Computed values

orthorhombic PtLa2O4 (Cmce) was studied in r²SCAN, where its mean electron effective mass equals 2.10 m_e. Within r²SCAN, cubic Al2Ca6NF (Fm-3m) is found to have an interband ε2 (0.5 eV) of 3.1, an interband ε2 (0.75 eV) of 1.1, an interband ε2 (1 eV) of 0.87, an interband ε2 (1.25 eV) of 1.5, an interband ε2 (1.5 eV) of 3.2 and an interband ε2 (2 eV) of 6.3. C6H8CdI2N4 (C2/c) was studied in HSE, where its calculated least direct gap equals 4.59 eV, its calculated band gap with spin-orbit coupling equals 4.35 eV and its calculated least direct gap with spin-orbit coupling equals 4.51 eV. Tl2NiMn2O6 (R-3) was studied in r²SCAN+U+rVV10, where its electron mass (in the ab plane) equals 1.2 m_e and its electron mass (along c) equals 0.74 m_e. cubic CsH (Pm-3m) was studied in HSE, where its calculated band gap equals 3.6 eV. In experiments on CsH (Fm-3m), the band gap is 4.4 eV (at zero pressure). hexagonal AuTa4C2S (P-6m2) was studied in r²SCAN, where its unscreened plasma energy of free electrons equals 3.94 eV, its least unscreened plasma energy over polarisations equals 2.71 eV, its lowest plasmon equals 20.64 eV, its plasmonic quality −ε1/ε2 at 633 nm equals 0.26, its sunlight absorbed by an opaque piece equals 39 % and its daylight through a 10 nm film equals 25 %. orthorhombic Ag3SbF8 (C222) was studied in r²SCAN+rVV10, where its mean Bader charge (Ag) equals 0.75 e, its mean Bader charge (Sb) equals 3.39 e and its mean Bader charge (F) equals -0.70 e. Within r²SCAN, Ga3Sn(BO3)4 (R32) is found to have a gap slope with pressure of 1.8 meV/GPa, a calculated gap slope with log volume of -0.32 eV, a calculated least direct gap slope with log volume of -0.58 eV and a hydrostatic bulk modulus of 181 GPa.